crystal; symmetry; case; functional; remark; result
Pt₃Nb; I4/mmm; +1.2% biaxial strain in the (001) plane; DFT (PBEsol); doubtful: the average over energy may be far from the value at the Fermi level itself, and can even change the other way; density of states within about 0.2 eV of the Fermi level 0.504 states/eV per atom
Cr₇Ge; Pm-3; +1% biaxial strain in the (111) plane; HSE06 hybrid DFT; -; "density of states within about 0.2 eV of the Fermi level 0.451 states/eV per atom; energy relative to the unstrained cell 2.305 meV/atom; mean in-plane stress, positive in tension 3.106 GPa"